According to PBEsol (partly with r2SCAN force constants) + T-matrix and Boltzmann transport, interstitial Zn in BN in F-43m (neutral, 1e20 defects/cm³) (remark: the same calculation in r2SCAN missed its lab check; from a small supercell, whose images affect the defect strongly) has a lattice thermal conductivity at 200 K of 300 W/(m K), a lattice thermal conductivity at 400 K of 204 W/(m K) and a lattice thermal conductivity at 600 K of 186 W/(m K).

At the DFT-r2SCAN level, an O atom (bonded to 3 In and 1 Ga; 2.87 Å from the defect) at an O vacancy (charge +2; the missing O was bonded to 1 In and 2 Ga; nearest metals Ga at 2.4 Å, In at 2.5 Å, Ga at 3.4 Å, In at 3.4 Å and Ga at 3.4 Å) in non-crystalline In–Ga–Zn oxide with [In]:[Ga]:[Zn] = 2:3:1 (remark: not checked against measurements; a learned potential made the glass; includes a lasting rearrangement of the glass; without the cell's charged background, about 0.2 eV higher per unit of positive charge; with the core hole its sign may differ) shows an initial-state O 1s binding-energy shift (relative to its element's mean in the defect-free film) of 0.33 eV and an initial-state O 1s binding-energy shift (relative to the same atom without the defect) of 0.07 eV.

According to ωB97M-V//r2SCAN+rVV10, NH2 on GaN(10-10) capped by one F per surface Ga and one H per surface N (non-dissociative adsorption, θ = 1.01 nm⁻²) (remark: not checked against measurements) has an adsorption energy (negative if bound) of -0.62 eV.

According to harmonic transition-state theory on RPBE//rev-vdW-DF2, CH2CCH(CH2)O* → CH2CH(O)CCH* + H* on Ir(100) has a log10 of the forward rate constant in s⁻¹ (200 °C) of 9.1, a log10 of the forward rate constant in s⁻¹ (300 °C) of 9.8, a log10 of the forward rate constant in s⁻¹ (400 °C) of 10.3 and a log10 of the backward rate constant in s⁻¹ (300 °C, per site at unit coverages) of 7.3.

At the PBEsol on r2SCAN+rVV10 geometries level, a free-standing wurtzite (P6_3mc) ZnO(0001) slab with 6 cation layers ((2×2) surface cell, NH2⁻ on the positive face and H⁺ on the negative face, 1 of each added per 36 Å²) (remark: not checked against measurements; unsure, as the film's gap is nearly or fully closed in r2SCAN+rVV10; includes the effect of the field from its faces' net charge; the bare film is only metastable) shows an energy change from the bare film (per pair of charges put on the faces, taking up NH3, negative if favorable) of -3.106 eV.

According to HISS, a regular Ga–O bond near the SiO2/GaN interface on the polar faces (0.0 Å into the GaN from interface 1, the Ga face, (0001), of GaN against SiO2, total charge 0, reaction: Ga-O + H2O → Ga-OH + H-O) (remark: one path at one site in one model; the end is hardly a minimum; not checked against measurements) has a reverse barrier of 0.02 eV and a reaction energy (final less initial state) of 0.15 eV.

According to DFT-r2SCAN, interstitial oxygen in amorphous indium gallium oxide (In:Ga = 1:1) (at a site where it sits at charge 0 as a peroxide ion, one O bonded to In at 2.26, 2.31 and 2.41 Å, the other O to In at 2.16 and 2.30 Å, E_F at the CBM, referenced to ½O2) (remark: a learned potential made the glass; not checked against measurements, and a related check on crystals missed; one site in one model) has a formation energy (charge 0) of 0.88 eV and a formation energy (charge -2) of -1.11 eV.

According to r2SCAN+rVV10//rev-vdW-DF2, the surface reaction SiH3Cl_ad → SiH3_ad + Cl_ad on Si-terminated TaSi2(10-12) in the presence of 6.5 coadsorbed I per nm² (simulation cell of 1.53 nm² in the surface plane) (remark: the same calculation in rev-vdW-DF2 missed its lab check on clean surfaces' barriers; the barrier may be far too high, as the path may not begin at the reactant's lowest pose; the surface itself rearranges; the search may have missed a lower arrangement of the layer) has an energy of the transition state relative to the gas-phase reactant of 1.56 eV.